First-principles data

TASK on r²SCAN geometries run on CdTe (F-43m) with I on 6.25% of the Te sites (9.0×10²⁰ cm⁻³), periodic array of neutral dopants, at the undoped r2SCAN+rVV10 lattice, no spin-orbit coupling (remark: the same calculation in HSE06 missed its lab check) finished: calculated bandgap shift upon doping, measured between the host-like band edges = -0.012 eV
r2SCAN run on Si₃Ge (P-4m2) doped with bismuth to 1.9×10²⁰ cm⁻³ (1.56% of the germanium sites), ordered-alloy model without spin-orbit coupling, periodic arrangement of neutral dopant atoms, undoped bulk r2SCAN cell dimensions (remark: the same calculation in HSE06 missed its lab check) finished: calculated bandgap shift upon doping, measured between the host-like band edges = -0.059 eV
TASK on r²SCAN geometries run on P63mc 4H-SiC with 6.25% V occupancy of the Si sublattice (3.0×10²¹ cm⁻³), periodic array of neutral dopants, site beside 4 C (quasi-cubic), at the undoped r2SCAN lattice, no spin-orbit coupling (remark: not checked against measurements) finished: calculated bandgap shift upon doping, measured between the host-like band edges = 0.095 eV
r2SCAN run on CdTe (F-43m) with Al replacing 6.25% of the Cd atoms (9.0×10²⁰ cm⁻³), periodic doping, neutral charge state, lattice vectors held at pristine r2SCAN+rVV10 values, SOC off (remark: the same calculation in HSE06 missed its lab check) finished: calculated bandgap shift upon doping, measured between the host-like band edges = -0.021 eV
r2SCAN run on AlAs (F-43m) with S replacing 1.56% of the As atoms (3.4×10²⁰ cm⁻³), periodic dopants in the neutral charge state, lattice vectors of the r2SCAN-relaxed undoped host, spin-orbit effects omitted (remark: the same calculation in HSE06 missed its lab check) finished: calculated bandgap shift upon doping, measured between the host-like band edges = -0.010 eV
LAK on r²SCAN geometries run on SiGe (F-43m) with V replacing 1.56% of the Ge atoms (3.7×10²⁰ cm⁻³), ordered-alloy model without spin-orbit coupling, periodic arrangement of neutral dopant atoms, undoped bulk r2SCAN cell dimensions (remark: the same calculation in HSE06 missed its lab check) finished: calculated bandgap shift upon doping, measured between the host-like band edges = 0.046 eV
TASK on r²SCAN geometries run on GaSb (F-43m) with Cd replacing 1.56% of the Ga atoms (2.7×10²⁰ cm⁻³), periodic doping, neutral charge state, lattice vectors held at pristine r2SCAN+rVV10 values, SOC off (remark: the same calculation in HSE06 missed its lab check) finished: calculated bandgap shift upon doping, measured between the host-like band edges = -0.039 eV
TASK on r²SCAN geometries run on diamond (Fd-3m structure) in which silicon substitutes for 0.781% of the carbon atoms (1.4×10²¹ impurities per cubic centimeter), periodic dopants in the neutral charge state, lattice vectors of the r2SCAN-relaxed undoped host, spin-orbit effects omitted (remark: the same calculation in HSE06 missed its lab check) finished: calculated bandgap shift upon doping, measured between the host-like band edges = -0.085 eV